Simulation summary

We ran rev-vdW-DF2 on Ti(N(CH3)2)2(HCl)(NH)Cl adsorbed on N/Ti-terminated TiN(100) and found that its shortest interfacial Ti–N bond, adsorbate Ti to surface N is 1.97 angstrom, its shortest titanium-titanium bond from adsorbate to surface is 2.84 angstrom, its shortest interfacial N–Ti bond, adsorbate N to surface Ti is 2.00 angstrom, its shortest interfacial Cl–Ti bond, adsorbate Cl to surface Ti is 2.60 angstrom, its longest Ti-N bond length in the adsorbate is 2.20 angstrom and its intramolecular C–N bond length of the adsorbed species is 1.47 angstrom.